Task: estimate the r2SCAN result for orthorhombic Zn$_5$Ga (Cmmm).
Answer: mean net atomic charge of Zn from Bader analysis 0.03 e and mean net atomic charge of Ga from Bader analysis -0.13 e

Q: What does r2SCAN give for hexagonal YMg$_5$ (P6/mmm)?
A: The mean net atomic charge of Y from Bader analysis is 1.30 e and the mean net atomic charge of Mg from Bader analysis is 0.72 e.